DFT results

r²SCAN+U+rVV10 predicts that Cl₇Mn₂Rb₂Tl in I4/mmm has an occupied Mn 3d band center relative to the valence band maximum of -2.48 eV, a Cl 3p orbital occupancy per atom of 5.7 and an occupied Cl 3p band center relative to the valence band maximum of -1.92 eV.
r²SCAN+rVV10 gives BiKMgSe₃ in P2₁/m an occupied Se 4p band center relative to the valence band maximum of -1.63 eV.
r²SCAN+rVV10 predicts that Br₆IrSb in C2 has an occupied Br 4p band center relative to the valence band maximum of -3.23 eV.
r²SCAN+rVV10 predicts that InK₂NaP₂ in Ibam has an occupied P 3p band center relative to the valence band maximum of -1.26 eV.
r²SCAN+rVV10 gives AgLaSe₂ in Pm an occupied Se 4p band center relative to the valence band maximum of -2.55 eV.
r²SCAN+rVV10 gives Br₆Pb₄Se in Imm2 an occupied Br 4p band center relative to the valence band maximum of -2.21 eV.
r²SCAN+rVV10 gives KTlGe2Cl6 in C2/c an occupied Ge 4s band center relative to the valence band maximum of -5.25 eV, a Ge 4p orbital occupancy per atom of 1.7, a Cl 3p orbital occupancy per atom of 5.4 and an occupied Cl 3p band center relative to the valence band maximum of -2.19 eV.
r²SCAN+rVV10 predicts that AcRbSe₃Sn in P2₁/m has an occupied Sn 5s band center relative to the valence band maximum of -5.92 eV, a Sn 5p orbital occupancy per atom of 2.0, a Se 4p orbital occupancy per atom of 4.7 and an occupied Se 4p band center relative to the valence band maximum of -1.88 eV.